Simulation summary

| Compound | Symmetry | Case | Functional | Remark | log10 of the vacancy concentration per host atom required to trap 50% of the Ar at 100 °C | log10 of the vacancy concentration per host atom required to trap 50% of the Ar at 400 °C | log10 of the vacancy concentration per host atom required to trap 50% of the Ar at 800 °C |
|---|---|---|---|---|---|---|---|
| Ti2AlC (titanium aluminum carbide) | P6_3/mmc, no. 194 | one Ar atom captured by the Al monovacancy | PBEsol on rescaled r2SCAN geometries | not checked against measurements | -51.1 | -28.9 | -18.7 |
| TiC | Fm-3m | Ar trapped at a vacancy of C | r2SCAN+rVV10 on rescaled r2SCAN geometries | not checked against measurements; the lowest interstitial has a host atom off its site, which may take a high barrier to reach | -55.5 | -30.2 | -18.5 |